Sr2BiSbO6 (C2/m); r2SCAN+D4; direction-averaged optical dielectric constant: 4.602; static refractive index n(0) averaged over directions: 2.145
radium zirconium titanium oxide (Ra2ZrTiO6) (Fm-3m); r²SCAN; direction-averaged optical dielectric constant: 5.235; static refractive index n(0) averaged over directions: 2.288; birefringence n∥ − n⊥ relative to the optic axis: 0.000
indium aluminum gallium selenide (In2AlGaSe4) (P1); r²SCAN (remark: doubtful: this method may have relaxed the cell to another structure than the given one); direction-averaged optical dielectric constant: 8.634
Ga2TeS5 (P1); r²SCAN; direction-averaged optical dielectric constant: 5.600; static refractive index n(0) averaged over directions: 2.366
francium sodium gallium chloride (Fr2NaGaCl6) (Fm-3m); GGA-PBEsol; direction-averaged optical dielectric constant: 3.157; static refractive index n(0) averaged over directions: 1.777; birefringence n∥ − n⊥ relative to the optic axis: 0.000
NaAlPH (P63mc), at 2.5 GPa; r2SCAN+D3(BJ); direction-averaged optical dielectric constant: 5.358; static refractive index n(0) averaged over directions: 2.315; birefringence n∥ − n⊥ relative to the optic axis: -0.353
PbB2ZrS3O3 (P1); r²SCAN; direction-averaged optical dielectric constant: 5.535; static refractive index n(0) averaged over directions: 2.353
tetragonal CaWO4, +2% uniaxial strain along [001], other dimensions held; r2SCAN+D3(BJ); direction-averaged optical dielectric constant: 3.550; static refractive index n(0) averaged over directions: 1.884; birefringence n∥ − n⊥ relative to the optic axis: 0.012; vs lab value: unstrained CaWO4 (scheelite, I41/a): electronic permittivity 3.75 (along c), refractive index 1.92 (at 589 nm, mean index), size of the birefringence 0.016 (at 589 nm, natural)